Calculated properties

Compound & Case & Theory & Remark & ⁷¹Ga quadrupole coupling constant (C_Q) [MHz] \\
\hline
amorphous InGaZnO4 of low density (5.53 g/cm³) & Ga atom (bonded to 4 O; 3.94 Å from the defect) at interstitial H (charge -1; as H on metal; nearest metals Ga at 1.5 Å, Ga at 2.5 Å, Zn at 2.8 Å, Ga at 3.3 Å and Ga at 3.4 Å) & HSE06 on r2SCAN geometries & such values missed their lab check; a learned potential made the glass; usually not the lowest form at this charge; includes a lasting rearrangement of the glass & -20.8 \\
non-crystalline Ga$_{2}$O$_{3}$ & Ga atom (bonded to 5 O at 1.86 to 2.09 Å), no defects, quench #3 & r2SCAN with semicore states & such values missed their lab check; a learned potential made the glass & 16.4 \\